crystal  space group  system  functional  remark  result
O₅Sc₂Zn₂  R3m  hafnium on the scandium site (5-fold site), 1 of 8 replaced  DFT-HSE06  doubtful: it includes the strain energy of another functional's geometry  substitutional energy 1.70 eV
Ba2CaTeO6  Fm-3m  (110) surface, 8.9 Å film  PET-OMAD-S+D3(BJ) (machine-learned potential)  -  surface energy per unit area 1.48 J m⁻²
LaCrAs2  R-3m  (11-20) surface, 4.0 Å film  DFT-PBEsol  -  surface energy per unit area 1.06 J m⁻²
Pd8AuSn2  Immm  (001) surface, 6.0 Å film  rev-vdW-DF2  -  workfunction 5.11 eV
GeTaTe₄  -  two-dimensional (2D) nanosheet  HISS  -  average DOS within approximately ±0.4 eV of the Fermi level 0.300 states/eV per atom
Ge₃La₂Rh₄Sc  C222  arsenic on the germanium site (5-fold site), 1 of 9 replaced  DFT-HSE06  -  substitutional energy -0.42 eV
BaLa₂O₆Ru  R3̄  neutral lanthanum vacancy, 40-site supercell  DFT-PBEsol  -  M_tot per cell 11 μ_B; maximum local spin moment 1.663 μ_B
Ni2PtF8  C2/m  (001) surface, 4.2 Å film  DFT-HSE06  not the ground state  surface energy per unit area 0.18 J m⁻²